DFT results

| compound | system | theory | remark | result |
|---|---|---|---|---|
| O-deficient Ge-doped monoclinic ZrO<sub>2</sub> (P21/c), 6.25% of cations replaced by Ge and 1.56% of O sites vacant without charge compensation | stress-free, one quasi-random Zr30Ge2O63 cell | HSE06 on r2SCAN+rVV10 geometries | not checked against measurements | calculated energy gap (counting any defect levels) 3.54 eV |
| Gd,F-codoped t-Hf<sub>0.5</sub>Zr<sub>0.5</sub>O<sub>2</sub> (P42/nmc) with 6.25% Gd on the cation sublattice and 3.12% F on the anion sublattice | stress-free, one quasi-random Hf15Zr15Gd2O62F2 cell | HSE06 on r2SCAN+rVV10 geometries | not checked against measurements; 4f levels left out | calculated energy gap (counting any defect levels) 5.92 eV |
| tetragonal (P42/nmc) Hf0.5Zr0.5O2 with Y on 6.25% of the cation sites, compensating vacancies on 1.56% of the O sites and uncompensated vacancies on 1.56% of the O sites | stress-free, one quasi-random Hf15Zr15Y2O62 cell | hybrid DFT (HSE06) | not checked against measurements | calculated energy gap (counting any defect levels) 2.30 eV |
| monoclinic (P21/c) Hf0.5Zr0.5O2 with Sm on 6.25% of the cation sites and compensating vacancies on 1.56% of the O sites | stress-free, one quasi-random Hf15Zr15Sm2O63 cell | r2SCAN+rVV10 | not checked against measurements; 4f levels left out | calculated energy gap (counting any defect levels) 4.24 eV |
| cubic rocksalt (B1) GaN with 8.33% lutetium substitution on the cation sublattice | stress-free, one quasi-random Ga44Lu4N48 cell | DFT (PBEsol) | the same calculation in HSE06 missed its lab check | calculated energy gap (counting any defect levels) 0.53 eV |
| Ruddlesden-Popper form of Ba<sub>2</sub>TiO<sub>4</sub> | (001) film at +2% biaxial strain, space group Cmcm | DD-PBE0 on r2SCAN+rVV10 geometries | not checked against measurements | calculated energy gap 4.20 eV |
| polar orthorhombic (Pca21) Hf<sub>0.5</sub>Zr<sub>0.5</sub>O<sub>2</sub> with Ti on 6.25% of the cation sites | clamped to the polar phase's (111) plane at +3% biaxial strain, in its own lowest orientation, one quasi-random Hf15Zr15Ti2O64 cell | r2SCAN+rVV10 | not checked against measurements | calculated energy gap (counting any defect levels) 3.43 eV |
| zinc blende AlN with Mg on 16.7% of the cation sites and Ti on 16.7% of the cation sites | stress-free, one quasi-random Al32Mg8Ti8N48 cell | HSE06 on r2SCAN+rVV10 geometries | this method missed its lab check | calculated energy gap (counting any defect levels) 2.94 eV |
| polar orthorhombic (Pca21) ZrO<sub>2</sub> with Ti on 6.25% of the cation sites | (001) film at +2% biaxial strain, one quasi-random Zr30Ti2O64 cell | HSE06 on r2SCAN+rVV10 geometries | not checked against measurements | calculated energy gap (counting any defect levels) 4.76 eV |
| GaN:Zn,Zr (25 and 25 cat%, respectively), layered hexagonal structure with the layers fixed flat | stress-free, one quasi-random Ga24Zn12Zr12N48 cell | DFT (r2SCAN) | the same calculation in HSE06 missed its lab check | calculated energy gap (counting any defect levels) 1.43 eV |
| monoclinic (P21/c) HfO<sub>2</sub> where La and Y occupy 6.25% and 6.25% of the cation sites and compensating vacancies occupy 3.12% of the O sites | stress-free, one quasi-random Hf28La2Y2O62 cell | hybrid DFT (HSE06) | not checked against measurements | calculated energy gap (counting any defect levels) 5.09 eV |
| AlN (wurtzite), In content 25% of all cation sites, adjacent basal planes filled in turn by In | stress-free, Al36In12N48 cell | DFT-LDA | the same calculation in HSE06 missed its lab check | calculated energy gap (counting any defect levels) 1.54 eV |
| 4-layer stack of BN in Ab Bc Cb Ba stacking | sites lettered from the bottom, anions in capitals | rev-vdW-DF2 with spin-orbit coupling | not checked against measurements | calculated energy gap 4.13 eV |
| superlattice built from repeated rutile TiO<sub>2</sub>/HfO<sub>2</sub> (001) bilayers | 3 and 1 cation planes in turn, stress-free, space group Imma | DD-PBE0 on r2SCAN+rVV10 geometries | not checked against measurements | calculated energy gap 3.50 eV |
| polar orthorhombic (Pca21) HfO2 with La on 6.25% of the cation sites, Ce on 3.12% of the cation sites and compensating vacancies on 1.56% of the O sites | stress-free, one quasi-random Hf29La2CeO63 cell, lowest unconstrained path found for polarization reversal in 32 formula units | HSE06 on r2SCAN+rVV10 geometries | the saddle is unconfirmed | calculated energy gap (at the transition state) 3.95 eV |
| vacancy-compensated Gd-doped Pca2₁ Hf<sub>0.5</sub>Zr<sub>0.5</sub>O<sub>2</sub>, Gd on 12.5% of cation sites and vacancies on 3.12% of O sites | stress-free, one quasi-random Hf14Zr14Gd4O62 cell | r2SCAN+rVV10 | not checked against measurements; 4f levels left out | calculated energy gap (counting any defect levels) 4.14 eV |